Compound, System, Theory, Remark, Nuclear quadrupole coupling constant C_Q of ⁷¹Ga [MHz], Electric field gradient asymmetry parameter
a-InGaZnO4 at a low density of 5.53 g/cm³, "Ga atom (bonded to 4 O; 3.98 Å from the defect) at an O vacancy holding two H (charge +2; as one H on metal and a hydroxyl; the missing O was bonded to 1 In and 2 Ga; nearest metals Ga at 1.7 Å, In at 2.2 Å, Ga at 2.5 Å, Zn at 3.0 Å and Ga at 3.5 Å)", r2SCAN, such values missed their lab check; a learned potential made the glass, -23.8, 0.61